Computed values

DFT (PBE) gives In2 O7 Sn2 in Fd-3m (remark: doubtful: the gap is so narrow that the bands may be inverted) a hole conductivity effective mass (directional harmonic mean) of 0.933 m0.

DFT (PBEsol) gives Li3 P1 S4 in I-42m a hole conductivity effective mass (directional harmonic mean) of 1.278 m0.

PW91 gives Ge8 Si7 Sn1 in P-4m2 a hole conductivity effective mass (directional harmonic mean) of 0.114 m0, a G_VRH of 50.91 GPa, a polycrystalline Young's modulus (Hill) of 123.0 GPa, a single-crystal elastic constant C11 of 146.0 GPa and a single-crystal elastic constant C12 of 19.78 GPa.

DFT (PBEsol) gives Br2 Cl1 Tl3 in P-6m2 (-1.2% isotropic strain within the (0001) plane) a hole conductivity effective mass (directional harmonic mean) of 0.414 m0.

DFT-LDA gives Al1 O6 Sc1 Y2 in R3 (with the lattice vectors of ScIn₂AlO₆) a hole conductivity effective mass (directional harmonic mean) of 1.508 m0.

PW91 gives Cl2 Cu1 Li1 in R-3m (at 3 GPa) a hole conductivity effective mass (directional harmonic mean) of 1.738 m0.

DFT (PBEsol) gives As1 Ga1 In1 P1 in P-4m2 a hole conductivity effective mass (directional harmonic mean) of 0.075 m0.

PW91 gives Ge3 N8 Pb1 Si2 in Pm (remark: doubtful) a hole conductivity effective mass (directional harmonic mean) of 3.364 m0.

revPBE predicts that Br2 Lu1 O2 Sc1 in P4mm (remark: doubtful) has a hole conductivity effective mass (directional harmonic mean) of 0.818 m0.

GLLB-SC predicts that Hg3 Mg3 S1 Se5 in Cm has a hole conductivity effective mass (directional harmonic mean) of 0.260 m0.

DFT (PBE) gives Ge1 N8 Si5 in Pm (+4.5% biaxial strain in (001), no Poisson relaxation) a hole conductivity effective mass (directional harmonic mean) of 1.096 m0, a strain energy of 66.80 meV per atom and a mean in-plane stress (negative in compression) of 19.99 GPa.

WC predicts that Ba1 O3 Ti1 in Pm-3m (with the lattice vectors of SrTiO₃) (remark: doubtful) has a hole conductivity effective mass (directional harmonic mean) of 1.132 m0.

DFT (PBEsol) predicts that Ag5Ti2F13 in C2/m (+1.5% biaxial strain in the (001) plane, other dimensions held) (remark: doubtful) has a hole conductivity effective mass (directional harmonic mean) of 4.046 m0.

r2SCAN meta-GGA gives K2WO4 in C2/m a hole conductivity effective mass (directional harmonic mean) of 3.129 m0.

PBE+D4 predicts that Br1 Cl3 Zn2 in P3m1 has a hole conductivity effective mass (directional harmonic mean) of 0.816 m0.

r2SCAN meta-GGA predicts that rock-salt AgBr in Fm-3m has a hole conductivity effective mass (directional harmonic mean) of 0.578 m0, a G_VRH of 10.12 GPa, a polycrystalline Young's modulus (Hill) of 28.27 GPa, a single-crystal elastic constant C11 of 67.26 GPa and a single-crystal elastic constant C12 of 34.99 GPa. Experiment gives it a hole mass of 1.71 m_e (single crystal, polaron mass; one of two values from band anisotropy, cyclotron resonance), a shear modulus of 8.7 GPa (treated as isotropic solid), a Young's modulus of 25.3 GPa, a C11 of 56.1 GPa (NaCl type, single crystal, 300 K) and a C12 of 32.8 GPa (rock salt, single crystal).